r2SCAN+rVV10 predicts that MoW2Te4S2 (space group P3m1, #156) has a Vzz at the Mo nucleus of -4.08 ×10²¹ V/m², an asymmetry parameter of the electric field gradient at Mo of 0.00, a magnitude of CQ(Mo) of 2.17 MHz and a highest zero-field quadrupole resonance frequency of the Mo nuclei of 0.651 MHz.

DFT (r2SCAN) predicts that Zr4HfSc (space group Immm, #71) has a formation enthalpy of -0.04 eV per atom.

DFT (r2SCAN) gives Al8Au4BaGe (space group P4mm, #99) (remark: metallic, and in good metals electrons carry most of the heat) a B/G of 1.92, a speed of sound (longitudinal) of 4.57 km s⁻¹, a shear sound velocity of 2.53 km s⁻¹, a Debye-averaged speed of sound of 2.82 km s⁻¹, a T_Debye of 312 K and a κph,min of 0.74 W/mK.

DFT (r2SCAN) gives GaCu6Ni (space group I4/mmm, #139) an imaginary dielectric function ε2 (interband only) at 0.5 eV of 49, an imaginary dielectric function ε2 (interband only) at 0.75 eV of 32, an imaginary dielectric function ε2 (interband only) at 1 eV of 32, an imaginary dielectric function ε2 (interband only) at 1.25 eV of 15, an imaginary dielectric function ε2 (interband only) at 1.5 eV of 14 and an imaginary dielectric function ε2 (interband only) at 2 eV of 13.

r2SCAN+U gives VZnF5 (space group P21/c, #14) a spontaneous magnetization of 0.27 T.

hybrid DFT (HSE06) predicts that K3RbCl4 (space group Pm-3m, #221) has a calculated minimum direct energy gap of 6.47 eV and a calculated band gap with SOC of 6.42 eV.

DFT (r2SCAN) predicts that Ag4Sr3Si4 (space group Immm, #71) has a shear modulus G of 32.6 GPa, a modulus of elasticity of 83.6 GPa, a Poisson's ratio ν of 0.28, a D_calc of 5.34 g/cm^3, a bulk modulus under hydrostatic loading of 63.0 GPa and a universal anisotropic index of 0.17.

DFT (r2SCAN) gives Ti2MgC (space group R-3m, #166) (remark: elastically unstable) a D_calc of 3.57 g/cm^3.

DFT (r2SCAN) predicts that AgPt14Sb (space group Cmmm, #65) has a reflectance (λ = 450 nm) of 64 %, a reflectance (λ = 550 nm) of 71 %, a reflectance (λ = 633 nm) of 75 % and a reflectance (λ = 650 nm) of 76 %.

r2SCAN+rVV10 gives Rb2Cr2UTe6 (space group C2/m) a m(Cr) of 3.21 μB and a m(U) of 2.20 μB.

DFT (r2SCAN) predicts that PaK5F9 (space group Cmc21, #36) has an unsigned on-site spin magnetic moment (Pa, w/ SOC) of 0.76 μB and a total spin moment (SOC included) of 0.94 μB per formula unit.

r2SCAN+U predicts that Mo2P3O12 (space group P1, #1) has an elastic modulus c44 of 63.8 GPa, an elastic modulus c55 of 52.4 GPa, an elastic modulus c66 of 46.8 GPa, an elastic modulus c14 of -8.6 GPa, an elastic modulus c15 of -6.7 GPa and an elastic modulus c16 of -7.5 GPa.

DFT (r2SCAN) gives GaHfRh2 (space group I4/mmm, #139) a n(Ga 4p) per atom summed over filled states of 2.3 and a gallium 4p band centre (filled states only, Fermi level at zero) of -3.84 eV.

DFT (r2SCAN) gives SiBr2F10 (space group P21/c, #14) a r2SCAN band gap before spin-orbit correction of 3.65 eV.

hybrid DFT (HSE06) gives Sn2InBi3Se8 (space group C2/m, #12) a calculated energy gap of 0.65 eV.

DFT (r2SCAN) gives La6Ge2C (space group P21/c, #14) a n(La 5d) per atom summed over filled states of 2.0, a lanthanum 5d band centre (filled states only, Fermi level at zero) of -1.59 eV, a n(La 4f) per atom summed over filled states of 0.1, a lanthanum 4f band centre (filled states only, Fermi level at zero) of -1.31 eV, a n(Ge 4s) per atom summed over filled states of 1.4 and a germanium 4s band centre (filled states only, Fermi level at zero) of -7.84 eV.